Q: What does r2SCAN+U give for K2CeInCl8 in P2/m?
A: The mean electron mass is 24.00 electron masses.